{"compound": "Ta4Nb5", "space_group": "I4/mmm", "system": "(100) surface, 9.8 Å film", "method": "HSE06 hybrid DFT", "work function φ [eV]": 3.47}
{"compound": "Zr3S", "space_group": "Cmcm", "system": "Br substituting for S, 1 in 6", "method": "r2SCAN meta-GGA", "a-axis length [Å]": 3.643, "lattice constant b [Å]": 10.18, "length of lattice vector c [Å]": 8.549, "average distance from the dopant site to its 9 nearest neighbors [Å]": 2.849, "lattice volume change on a per-atom basis [%]": 1.308}
{"compound": "Zr2ZnN", "space_group": "Cmcm, #63", "system": "(100) facet, slab thickness = 8.1 Å", "method": "HSE06 hybrid DFT", "calculated Eg [eV]": 0.00}
{"compound": "SrIrZn2", "space_group": "P63/mmc, #194", "system": "(10-10) facet, slab thickness = 3.7 Å", "method": "HSE06 hybrid DFT", "work function φ [eV]": 3.78}